| formula | space group | case | theory | remark | result |
|---|---|---|---|---|---|
| SiH on Mo(110) with 10.7 preadsorbed O atoms per nm² | - | 1.12 nm² cell | RPBE//rev-vdW-DF2 | the same calculation in rev-vdW-DF2 missed its lab check on clean surfaces; the layer has a lower arrangement that the search missed | formation energy with SiH4(g) and H2(g) as reference states -0.65 eV; change in E_ads with respect to the pristine surface (positive = less strongly bound) 0.55 eV |
| CF3/a-SiO2 with 4.1 surface OH groups per nm² | - | coverage 0.69 per nm², intact | RPBE-D3//r²SCAN+rVV10 | the same calculation in r2SCAN+rVV10 missed its lab check; one small patch, and a learned potential made the glass; the surface is metastable, as it has a lower form; at best metastable, as a reacted form is lower in r2SCAN+rVV10 | energy of adsorption, negative when adsorption is favorable -0.21 eV |
| C2/m β-Ga2O3 as a free-standing (-201) film of 6 cation layers | - | indexed on a 12.2 × 3.0 × 5.8 Å cell, 2×1 cell, with 2 HF taken up on each face per 45 Å² cell | r²SCAN on r²SCAN+rVV10 geometries | not checked against measurements | surface energy γ (mean of both faces, relative to the crystal and free HF at 0 K) -0.21 J/m^2; energy relative to the bulk β (C2/m) phase and free HF at 0 K -49.9 meV per cation; adsorption energy per HF relative to the bare film (negative if favorable) -1.811 eV |
| 3-atom aluminum cluster on oxygen-covered Ru(0001) (1/4 monolayer, hcp hollows, 2×2) | - | lowest flat-lying form | r²SCAN+rVV10 | the slab's magnetism may be an artefact | shortest Al-Al distance in the cluster 2.62 angstrom; shortest interatomic distance to O in the surface 1.83 angstrom; Bader charge transfer from the cluster to the support (positive when the cluster loses electrons) 3.26 e; cluster net spin magnetic moment from Hirshfeld analysis 0.0 Bohr magnetons; adhesion energy relative to the free cluster frozen in its supported geometry (positive = bound) 9.19 eV |
| single As-for-Al substitution in the surface plane of NiAl(110) with mixed Al/Ni termination | - | - | RPBE on rescaled rev-vdW-DF2 geometries | the same calculation in rev-vdW-DF2 missed its lab check on pure metals | energy change on replacing one aluminum atom with arsenic drawn from gaseous AsH3 less 3/2 H2, the removed atom going to solid aluminum -0.16 eV; E_seg (vs. equivalent site 4.2 Å deep, negative when this site is preferred) -1.50 eV |
| rhodium silicide | P213 | vacancies created by randomly removing Rh atoms, 6.2 per 100 lattice sites, or 12% of the Rh sites, atoms at rest, averaged over directions | LDA + Kubo-Greenwood on PBEsol geometries | not checked against measurements; the true value may be far higher, owing to localization; may be somewhat high, as the method gives the perfect crystal a resistivity too; the host has few or slow carriers, so it may be off severalfold | residual electrical resistivity 338 μΩ cm; concentration-normalised residual resistivity of the defects 54 μΩ cm per % of sites |
| 4H-silicon carbide | P63mc | N interstitial paired with a N interstitial, 4H polytype, charge 0, C1 symmetry, local vibrational mode: the 2nd highest of 5 found about its light atoms, shared by the defect's N and N | r2SCAN meta-GGA | - | ¹⁴N → ¹⁵N isotope shift of the harmonic frequency with both defect N atoms substituted -25.4 cm-1 |
| cyclo[CCH2CH2CHCHCH2CH2CH] adsorbed on Ir(111) precovered with 3.9 O per nm² | - | 1.03 nm² cell | optB88-vdW//rev-vdW-DF2 | the same calculation in rev-vdW-DF2 missed its lab check on clean surfaces | formation energy with CH4(g) and H2(g) as reference states 6.60 eV; change in E_ads with respect to the pristine surface (positive = less strongly bound) 0.31 eV |
| gas-phase electron-impact dissociative ionization e + MoO2FCl → MoO2F⁺ + Cl + 2e | - | - | ωB97M-V//ωB97X-D3(BJ) | not checked against measurements | thermochemical onset at 0 K 13.80 eV |
| decomposition of surface-bound PF2 to surface-bound PF and fluorine adatom on Co(0001) | - | - | harmonic transition-state theory on RPBE//rev-vdW-DF2 | - | log10 of the rate constant of the forward reaction in s⁻¹ at 200 °C 3.8; log10 of the rate constant of the forward reaction in s⁻¹ at 300 °C 5.4; log10 of the rate constant of the forward reaction in s⁻¹ at 400 °C 6.5; log10 of the reverse reaction rate per site in s⁻¹ at unit coverages and 300 °C 6.1 |
| one Ru atom on free-standing pristine monolayer h-BN, at 2% biaxial tension | - | - | RPBE on r²SCAN+rVV10 geometries | not checked against measurements | ΔE‡ for passage through the sheet, relative to the landing site 5.09 eV |
| CHCHCHCCH* dissociation to CHCHCH* + CHC* on TaSi2(10-12)-Si | - | - | optB88-vdW//rev-vdW-DF2 | the same calculation in rev-vdW-DF2 missed its lab check | E_TS − E_IS, with the adsorbed reactant as initial state 1.33 eV |